{"formula": "a bilayer of GaSe-type Ga2SSe (S-Ga-Ga-Se from the bottom) on GaSe in AbbA CaaC stacking", "case": "sites lettered from the bottom, anions in capitals, strained to a common lattice", "xc": "HSE06-D3(BJ) on r2SCAN+rVV10 geometries", "remark": "not checked against measurements", "electrostatic potential step (vacuum above minus below) [mV]": 212.5}